Calculations on the (010) surface of Na2PtS2 (space group Immm) (9.9 Å film) with HSEsol yield a valence band maximum below the vacuum level of 5.36 eV.
Calculations on lakargiite (calcium zirconate) with vdW-DF2 (remark: doubtful: it includes the strain energy of another functional's geometry) yield a formation energy per atom of -3.68 eV atom⁻¹. In the lab, it shows a formation enthalpy of -1765.2 kJ/mol (298 K).